First-principles data

Task: estimate the DFT-r2SCAN result for Gd2NbO5 (P21/c).
Answer: formation energy per atom -3.36 eV per atom

Q: What does DFT-r2SCAN give for VWN3 (C2/c, #15)?
A: The formation energy per atom is -0.67 eV per atom.

Q: What does DFT-r2SCAN give for MnFe6Al3 (P21/m)?
A: The formation energy per atom is -0.15 eV per atom.

Q: What does r2SCAN+U give for Ni2In2O5 (P-3m1, #164)?
A: The formation energy per atom is -1.42 eV per atom.

Q: What does r2SCAN+rVV10 give for Y2ScNi2Bi5 (P-4m2, #115)?
A: The formation energy per atom is -0.64 eV per atom.

Q: What does DFT-r2SCAN give for CaZnHf2N4 (Cm, #8)?
A: The formation energy per atom is -1.49 eV per atom.

Q: What does r2SCAN+U give for FeO (C2/c, #15)?
A: The formation energy per atom is -1.43 eV per atom.
When FeO (Fm-3m) is measured, the formation enthalpy is -272 kJ/mol.

Q: What does r2SCAN+rVV10 give for Be5P3 (I-4m2, #119)?
A: The formation energy per atom is -0.12 eV per atom.

Q: What does r2SCAN+rVV10 give for NiBTe3 (P-31c, #163)?
A: The formation energy per atom is -0.08 eV per atom.

Q: What does DFT-r2SCAN give for Ba2Bi2OSe4 (P4/mmm, #123)?
A: The formation energy per atom is -1.25 eV per atom.

Q: What does DFT-r2SCAN give for NbInSn (P21/c, #14)?
A: The formation energy per atom is -0.08 eV per atom.

Q: What does DFT-r2SCAN give for ReN2 (Fd-3m, #227)?
A: The formation energy per atom is 0.10 eV per atom.

Task: estimate the r2SCAN+rVV10 result for Pt4CuSb3 (P63/mmc, #194).
Answer: formation energy per atom -0.35 eV per atom

Task: estimate the DFT-r2SCAN result for Mn4GaAl5 (C2/m, #12).
Answer: formation energy per atom -0.21 eV per atom

Q: What does DFT-r2SCAN give for BaCaS2 (Fd-3m, #227)?
A: The formation energy per atom is -2.39 eV per atom.

Q: What does r2SCAN+rVV10 give for Cu2MnHfS4 (C2/m, #12)?
A: The formation energy per atom is -1.02 eV per atom.

Task: estimate the DFT-r2SCAN result for TiCr4B10 (P-6m2, #187).
Answer: formation energy per atom -0.47 eV per atom

Task: estimate the DFT-r2SCAN result for ZnScO2 (P3m1, #156).
Answer: formation energy per atom -2.74 eV per atom

Q: What does DFT-r2SCAN give for Ba2SnMo2N4 (I4/mmm)?
A: The formation energy per atom is -0.59 eV per atom.

Task: estimate the r2SCAN+rVV10 result for CuHgS4 (P-4, #81).
Answer: formation energy per atom -0.06 eV per atom

Task: estimate the DFT-r2SCAN result for Cu2Be2O5 (P1).
Answer: formation energy per atom -1.61 eV per atom

Q: What does DFT-r2SCAN give for CoMo6Se8 (R-3)?
A: The formation energy per atom is -0.50 eV per atom.

Q: What does HSE06+D3 give for CoGa2VTe6 (P3m1, #156)?
A: The formation energy per atom is -0.41 eV per atom.

Q: What does r2SCAN+rVV10 give for Ti2AuZnSb3 (P3m1, #156)?
A: The formation energy per atom is -0.35 eV per atom.

Task: estimate the r2SCAN+rVV10 result for La2S5 (Immm).
Answer: formation energy per atom -1.55 eV per atom

Q: What does r2SCAN+rVV10 give for Mg2VSe4F (P63/mmc)?
A: The formation energy per atom is -1.32 eV per atom.

Task: estimate the DFT-r2SCAN result for WMoCr2C4 (R-3m, #166).
Answer: formation energy per atom 0.18 eV per atom

Q: What does r2SCAN+rVV10 give for PdC (Cmmm)?
A: The formation energy per atom is 1.03 eV per atom.

Task: estimate the r2SCAN+rVV10 result for AgIn2AsS2 (I-4m2, #119).
Answer: formation energy per atom -0.46 eV per atom

Task: estimate the r2SCAN+rVV10 result for Sc2Ag3Sb3 (R-3m, #166).
Answer: formation energy per atom -0.46 eV per atom

Q: What does DFT-r2SCAN give for Cu3InO6 (P21/c)?
A: The formation energy per atom is -0.91 eV per atom.

Q: What does DFT-r2SCAN give for ZrNb3Fe6Ga2 (P3m1)?
A: The formation energy per atom is -0.22 eV per atom.